Task: estimate the r2SCAN+rVV10 result for a free-standing (010) slab of monoclinic (P21/c) HfO2 with 8 cation layers (pristine surface) (remark: not checked against measurements).
Answer: magnitude of the cation off-centring relative to the anions, parallel to the surface, at the centre of the film 0.032 Å and absolute out-of-plane polar displacement of the cations with respect to the anions at mid-film 0.000 Å

Task: estimate the r2SCAN+rVV10 result for a free-standing (110) film of 5 cation layers cut from zinc blende (F-43m) ZnO (pristine surface, indexed using lattice parameters 4.5, 4.5 and 4.5 Å) (remark: not checked against measurements).
Answer: magnitude of the cation off-centring relative to the anions, parallel to the surface, at the centre of the film 0.044 Å and absolute out-of-plane polar displacement of the cations with respect to the anions at mid-film 0.000 Å

Task: estimate the r2SCAN+rVV10 result for an unsupported (101) nanosheet comprising 5 cationic layers of t-Hf0.5Zr0.5O2 (P42/nmc) (indexed on a 3.6 × 3.6 × 5.2 Å cell, Hf and Zr in alternate planes, with 1 × (3 O replaced by 2 N) on each face per 45 Å² cell) (remark: not checked against measurements; it may have no barrier to the lower form; only metastable).
Answer: magnitude of the cation off-centring relative to the anions, parallel to the surface, at the centre of the film 0.021 Å and absolute out-of-plane polar displacement of the cations with respect to the anions at mid-film 0.004 Å

Q: What does r2SCAN+rVV10 give for a free-standing (100) film of 6 cation layers cut from non-polar orthorhombic (Pbcn) ZrO2 (indexed on a 5.0 × 5.6 × 5.2 Å cell, with 1 H2O taken up on each face per 29 Å² cell) (remark: not checked against measurements; the Pbcn crystal isn't quite a minimum)?
A: The magnitude of the cation off-centring relative to the anions, parallel to the surface, at the centre of the film is 0.169 Å and the absolute out-of-plane polar displacement of the cations with respect to the anions at mid-film is 0.000 Å.

Task: estimate the r2SCAN+rVV10 result for a free-standing rutile (P42/mnm) TiO2(100) slab with 6 cation layers (both in-plane lattice parameters strained by +2%, bare faces) (remark: not checked against measurements).
Answer: magnitude of the cation off-centring relative to the anions, parallel to the surface, at the centre of the film 0.121 Å and absolute out-of-plane polar displacement of the cations with respect to the anions at mid-film 0.000 Å